Crystal  Space group  Case  experimental value  Method  Remark  Result
NiPt3Si8  Pm-3m  +2.4% biaxial strain in the (110) plane, other dimensions held  -  r2SCAN meta-GGA  doubtful  refractive index n (λ = 589 nm) 3.646; imaginary refractive index (589 nm) 1.858
Pt3AgIn2  P4/mmm  -  -  DFT (PBEsol)  doubtful: two programs disagree under PBEsol  refractive index n (λ = 589 nm) 2.811
Ta-Ti-W-Co compound Ta2TiWCo8  P-4m2, no. 115  -  -  DFT (PBEsol)  -  refractive index n (λ = 589 nm) 2.780; refractive index n (λ = 193 nm) 1.198
Hf-Ti-Rh-Ag compound HfTiRhAg3  P4mm, no. 99  -  -  r2SCAN meta-GGA  doubtful: two programs disagree under PBEsol  refractive index n (λ = 589 nm) 3.347; refractive index n (λ = 193 nm) 1.433
V6GeSi  Pm-3  at 6 GPa  -  DFT (PBEsol)  doubtful: two programs disagree under PBEsol  refractive index n (λ = 589 nm) 3.358; imaginary refractive index (589 nm) 3.440; imaginary refractive index (193 nm) 2.079
Bi2Te3 (bismuth telluride)  P21/m, no. 11  -  Bi2Te3 (phase not stated): refractive index = 9.2 (mean over infrared transmission region)  DFT (PBEsol)  doubtful: two programs disagree under PBEsol  refractive index n (λ = 589 nm) 5.909
rutile-type O2Ru  -  -  -  r2SCAN meta-GGA  -  refractive index n (λ = 589 nm) 0.508; refractive index n (λ = 193 nm) 2.008
Ti-Ag-Al compound TiAg6Al  Pmm2, no. 25  -  -  DFT (PBEsol)  doubtful  refractive index n (λ = 589 nm) 3.613; refractive index n (λ = 193 nm) 1.096
Au-Zn-Ga compound Au6ZnGa  Pmmm, no. 47  -  -  r2SCAN meta-GGA  -  refractive index n (λ = 589 nm) 1.084; refractive index n (λ = 193 nm) 1.524; imaginary refractive index (193 nm) 1.623
B3InNP3  Pm, no. 6  -  -  r2SCAN meta-GGA  doubtful  refractive index n (λ = 589 nm) 2.924; imaginary refractive index (589 nm) 1.367
Ir2HgGa  P4/mmm  -  -  DFT (PBEsol)  doubtful: two programs disagree under PBEsol  refractive index n (λ = 589 nm) 2.695; imaginary refractive index (193 nm) 2.040
CNTiZr  P4mm, no. 99  -  -  DFT (PBEsol)  -  refractive index n (λ = 589 nm) 2.435; refractive index n (λ = 193 nm) 2.013; imaginary refractive index (193 nm) 1.863
Hg2SSe3Zn2  P-421m, no. 113  -  -  DFT (PBEsol)  doubtful: two programs disagree under PBEsol  refractive index n (λ = 589 nm) 3.131
Cd2SSn2Te3  P4mm, no. 99  -  -  DFT-LDA  doubtful  refractive index n (λ = 589 nm) 3.813; imaginary refractive index (589 nm) 2.786
NbV2C (niobium vanadium carbide)  Cmcm, no. 63  -  -  r2SCAN meta-GGA  -  refractive index n (λ = 589 nm) 3.996; refractive index n (λ = 193 nm) 1.627; imaginary refractive index (193 nm) 2.582
Rb2SeSnTe  P21/m, no. 11  -  -  DFT (PBEsol)  -  refractive index n (λ = 589 nm) 2.529; imaginary refractive index (589 nm) 0.657; refractive index n (λ = 193 nm) 1.281; imaginary refractive index (193 nm) 1.314
Fe3CoN4 (iron cobalt nitride)  P-43m, no. 215  -  -  DFT (PBEsol)  doubtful: two programs disagree under PBEsol  refractive index n (λ = 589 nm) 2.412; imaginary refractive index (589 nm) 4.218; imaginary refractive index (193 nm) 1.385
γ′-Co4N  -  under 16 GPa pressure  -  r2SCAN meta-GGA  -  refractive index n (λ = 589 nm) 2.488; refractive index n (λ = 193 nm) 1.461
Tl2SnSeTe  P21/m  on the lattice of K2SnSeTe  -  r2SCAN meta-GGA  -  refractive index n (λ = 589 nm) 3.913; imaginary refractive index (589 nm) 1.195; refractive index n (λ = 193 nm) 0.853; imaginary refractive index (193 nm) 1.586
Hf4Si2AsS  P-6m2  -  -  DFT (PBEsol)  doubtful  refractive index n (λ = 589 nm) 2.890; imaginary refractive index (589 nm) 2.558
Ta4FeP (tantalum iron phosphide)  P4/mcc, no. 124  (001) biaxial strain, ε = +2.4%  -  DFT (PBEsol)  doubtful: two programs disagree under PBEsol  refractive index n (λ = 589 nm) 4.558; imaginary refractive index (589 nm) 3.407; imaginary refractive index (193 nm) 2.758
GeHgSe  P21/m, no. 11  -  -  DFT (PBEsol)  doubtful  refractive index n (λ = 589 nm) 4.005
Mo-Rh-Cu compound MoRh4Cu  I422, no. 97  -  -  DFT (PBEsol)  doubtful: two programs disagree under PBEsol  refractive index n (λ = 589 nm) 4.108; imaginary refractive index (589 nm) 4.273; refractive index n (λ = 193 nm) 0.902
Nb-W-Au compound NbWAu8  P4/m, no. 83  -  -  DFT (PBEsol)  doubtful: two programs disagree under PBEsol  refractive index n (λ = 589 nm) 3.798; refractive index n (λ = 193 nm) 1.325; imaginary refractive index (193 nm) 2.106